We ran isotropic Eliashberg theory in r²SCAN on LiCu2P2 (space group I4/mmm) and found that its superconducting temperature by isotropic Eliashberg theory in r2SCAN is 0.0 K.
When AgCdAl8 (space group P3m1) is calculated with isotropic Eliashberg theory in r²SCAN, the superconducting temperature by isotropic Eliashberg theory in r2SCAN is 0.5 K.
We ran isotropic Eliashberg theory in r²SCAN on TiRuRhIn (space group R-3m, No. 166) and found that its superconducting temperature by isotropic Eliashberg theory in r2SCAN is 0.0 K.
When YRhSi$_3$ (space group I4mm, No. 107) is calculated with isotropic Eliashberg theory in r²SCAN, the superconducting temperature by isotropic Eliashberg theory in r2SCAN is 1.4 K.
We ran isotropic Eliashberg theory in r²SCAN on MgTa$_3$C$_4$ (space group Pm-3m, No. 221) and found that its superconducting temperature by isotropic Eliashberg theory in r2SCAN is 6.0 K.
We ran isotropic Eliashberg theory in r²SCAN on Ba$_3$SrSn$_3$Si (space group Amm2, No. 38) and found that its superconducting temperature by isotropic Eliashberg theory in r2SCAN is 0.0 K.
When LiPdH (space group P4/mmm, No. 123) is calculated with isotropic Eliashberg theory in r²SCAN, the superconducting temperature by isotropic Eliashberg theory in r2SCAN is 0.0 K.
We ran isotropic Eliashberg theory in r²SCAN on C15 LuRh$_2$ (space group Fd-3m, No. 227) and found that its superconducting temperature by isotropic Eliashberg theory in r2SCAN is 0.0 K. Measurements on it find a superconducting temperature of 1.27 K (C15).
We ran isotropic Eliashberg theory in r²SCAN on Li$_2$PdGe (space group F-43m, No. 216) and found that its superconducting temperature by isotropic Eliashberg theory in r2SCAN is 1.1 K.
When HfPdAs (space group P-62m, No. 189) is calculated with isotropic Eliashberg theory in r²SCAN, the superconducting temperature by isotropic Eliashberg theory in r2SCAN is 4.5 K.
When YC$_4$ (space group Cmcm, No. 63) is calculated with isotropic Eliashberg theory in r²SCAN, the superconducting temperature by isotropic Eliashberg theory in r2SCAN is 0.4 K.
We ran isotropic Eliashberg theory in r²SCAN on Th$_2$RhAu (space group P2$_1$/m, No. 11) and found that its superconducting temperature by isotropic Eliashberg theory in r2SCAN is 0.8 K.